First-principles data

Task: estimate the r2SCAN shifted to the HSE06 gap result for Rb4Y3PuO8 (R-3m).
Answer: computed optical absorption onset relative to E_g 0.25 eV, absorption threshold for vertical transitions at α = 10 μm⁻¹ 5.99 eV, absorption coefficient at 589 nm from direct transitions 0.085 per μm and limiting efficiency of a 0.5-micrometre-thick solar cell based on the direct absorption spectrum 14.8 %